plumbous oxide (PbO), two-dimensional (2D) nanosheet, +1.5% biaxial strain in its plane by TPSS -> calculated band gap 2.54 eV
TiTa4VC4 (titanium tantalum vanadium carbide) (space group C2/m, No. 12) by PBE -> calculated band gap 0.00 eV